## the aqueous cleavage of the Si-P bond of SiH2(OH)-PH2 (a cluster model of phosphorus-doped silicon) by HF with H3O⁺, 3 further explicit waters, etchant at 1 mol/L, its parts already together, associative path
r2SCAN-D4/SMD//B3LYP-D4 results
remark: this method missed its lab check; the change with temperature is unreliable
log10 of the Eyring rate per bond in s⁻¹ (80 °C, 1 mol/L of preassociated etchant): 3.9

## decomposition of surface-bound CH3CH(CH3)OH to surface-bound CH3CH(CH2)OH and H on Ir(111) with 2.9 coadsorbed PF3 per nm², lateral cell area: 1.03 nm²
optB88-vdW//rev-vdW-DF2 results
remark: the same calculation in rev-vdW-DF2 missed its lab check on clean surfaces' barriers
activation barrier from the adsorbed reactant: 0.82 eV
energy of the transition state less that on the clean surface, both relative to the gas: -0.12 eV

## reaction Rh(CH2CHCHCH2)(Cp)* → Rh(CH2CHCHCH)(Cp)* + H* on Rh(100)
optB88-vdW//rev-vdW-DF2 results
remark: the same calculation in rev-vdW-DF2 missed its lab check; an adsorbate's ring lies on the surface, and has nearly left its metal; it probably has a faster way to split
activation barrier from the adsorbed reactant: 0.72 eV

## MgZnO2 (Pmc2₁) with In replacing 3.12% of the Zn atoms, a dopant density of 6.6×10²⁰ cm⁻³, atomically ordered alloy, neutral dopants on a regular lattice, r2SCAN cell of the dopant-free crystal, SOC off
DFT (r2SCAN) results
remark: not checked against measurements
Fermi level above the conduction band edge (undoped host with as many electrons in jellium): 0.754 eV

## reaction Ru(tmm)(CO)3* → Ru(CH2C(CH)CH2)(CO)3* + H* on Ru(10-15) precovered with 8.9 NH per nm², 1.69 nm² cell, tmm: trimethylenemethane
harmonic transition-state theory on r2SCAN+rVV10//rev-vdW-DF2 results
remark: the same calculation in rev-vdW-DF2 missed its lab check on clean surfaces' barriers; may be too fast, as any rise to the separated fragments isn't counted
log10 of the forward rate constant in s⁻¹ (200 °C): 2.3
log10 of the forward rate constant in s⁻¹ (300 °C): 4.2
log10 of the forward rate constant in s⁻¹ (400 °C): 5.5
log10 of the reaction probability per collision from the gas (300 °C, if the layer doesn't block it): 0.0

## MgO, rhenium on the magnesium site, net spin moment: 2 μB for charge +1, 1 μB for charge 0
HISS results
remark: the carrier changes its orbital on the way; from an extrapolated curve; such barriers missed their lab check, and real ones can be far lower
classical capture barrier from the configuration-coordinate curves (electron capture at charge +1): 0.29 eV

## fluorinated α-Al2O3(0001), θ(F) = 10.2 nm⁻², ligand transfer F* + HCl → Cl* + HF, which hands Cl to a top Al atom (originally bonded to 2 O and 2 F), A = 1.37 nm² per surface cell
r2SCAN+rVV10 results
remark: not checked against measurements; the starting site has a lower form
energy of the most strongly bound state found (relative to the separated reactants): -0.69 eV
reaction energy (from the most strongly bound state found to the separated products): 0.90 eV

## reaction AlCpCl* → AlCl* + (Cp)* on Al-terminated Ni2Al3(10-11)
RPBE//rev-vdW-DF2 results
remark: this method puts whole depositions too far uphill
reaction energy (each species adsorbed separately): -0.90 eV

## MgSe8Zn7 in #216, arsenic on the magnesium site, atomically ordered alloy
DD-RSH-CAM results
zero phonon line (hole capture at charge 0): 2.19 eV
relaxation energy (hole capture at charge 0): 0.88 eV
mean phonon energy (hole capture at charge 0): 13 meV
lower bound on the Huang Rhys factor (hole capture at charge 0): 65.5
classical barrier to nonradiative capture (hole capture at charge 0): 0.49 eV
emission peak if radiative (hole capture at charge 0): 1.31 eV

## SiO2 on the basal planes of 4H-SiC, C atom (bonded to 1 C at 1.57 Å and 3 Si at 1.92 to 1.94 Å; 1.7 Å from the defect's centre; 5.9 Å into the 4H-SiC from the interface at the C face (000-1) of 4H-SiC) at a Si vacancy (charge +1; spin moment 1 μB; 6.4 Å into the 4H-SiC from the interface at the C face (000-1) of 4H-SiC) in a stack
hybrid DFT (HSE06) results
remark: one small model of the interface; atoms move off their sites
intrinsic-atomic-orbital (IAO) charge of C (ground state): -0.75 e

## freestanding (010)-oriented Hf0.5Zr0.5O2 thin film 6 cation layers thick, cut from the ferroelectric orthorhombic Pca2_1 phase, polar axis c, Hf and Zr in alternate planes, 2×1 cell, bare, doped with 2 Y for Hf and 1 O vacancy per 53 Å² cell, dopants in the outermost cation layer
r2SCAN on r2SCAN+rVV10 geometries results
remark: not checked against measurements
solution energy (taking up bixbyite Y2O3 and giving off monoclinic HfO2): -0.054 eV per Y
change on doping in the vacuum-level step (face near the dopants minus far face): -1.67 eV

## gaseous TiCl4(PH3), name: tetrachloro(phosphine)titanium
G0W0@ωB97X-D3(BJ)//ωB97X-D3(BJ) results
remark: not checked against measurements
binding energy of occupied level 7 (counted from the highest, with levels of like energy grouped): 14.0 eV
binding energy of occupied level 8 (counted from the highest, with levels of like energy grouped): 15.2 eV
binding energy of occupied level 9 (counted from the highest, with levels of like energy grouped): 22.2 eV
binding energy of occupied level 10 (counted from the highest, with levels of like energy grouped): 24.6 eV
binding energy of occupied level 11 (counted from the highest, with levels of like energy grouped): 25.0 eV

## 4H-CSi, magnesium–boron defect pair (Mg_Si–B_Si), 4H, q = 0, C1 defect symmetry
PBEsol at r2SCAN's lattice results
remark: the ground state's spin is unsure
bond length B-C (the shortest at the defect): 1.663 Å

## W diffusion along the Σ5 (001) twist grain boundary in bcc Mo
RPBE results
remark: the same calculation in r2SCAN missed its lab check
energy of the substitutional W above the most stable state of W there: 0.00 eV
energy of the pair of substitutional W and a vacancy on Mo sites above the most stable state of W there: 1.45 eV
energy of the W interstitial or interstitialcy above the most stable state of W there: 1.90 eV

## gaseous Si(NHtBu)2, name: bis(tert-butylamido)silicon
G0W0@ωB97X-D3(BJ)//ωB97X-D3(BJ) results
binding energy of occupied level 7 (counted from the highest, with levels of like energy grouped): 12.2 eV
binding energy of occupied level 8 (counted from the highest, with levels of like energy grouped): 13.2 eV
binding energy of occupied level 9 (counted from the highest, with levels of like energy grouped): 13.2 eV
binding energy of occupied level 10 (counted from the highest, with levels of like energy grouped): 13.5 eV
binding energy of occupied level 11 (counted from the highest, with levels of like energy grouped): 13.9 eV
binding energy of occupied level 12 (counted from the highest, with levels of like energy grouped): 14.4 eV

## β-Si3N4(0001) with surface densities of 6.0 nm⁻² for NH2 and 6.0 nm⁻² for NH, band of the skeletal bend at CH bonded to two C and Ru (mixed with the antisymmetric Ru-C stretch of CH bonded to two C and Ru; one mode per cell) at the reacting site after the step N-H* + Ru(EtCp)(dmpd) → N-Ru(EtCp)* + Hdmpd (dmpd = 2,4-dimethylpentadienyl), A_cell = 1.5 nm²
DFT-PBEsol results
remark: such values missed their lab check in r2SCAN+rVV10; the product may have lower forms
harmonic wavenumber: 563 cm-1